Simulation summary

DD-RSH-CAM run on zinc-blende ZnS, germanium dopant on a sulfur site (GeS) (remark: this charge state isn't settled) finished: distance from the Ge atom to its nearest neighbour, Zn (charge -1) = 2.33 Å, displacement of the Ge atom from the lattice site (charge -1) = 0.12 Å, distance from the Ge atom to its nearest neighbour, Zn (charge -2) = 2.29 Å, displacement of the Ge atom from the lattice site (charge -2) = 0.05 Å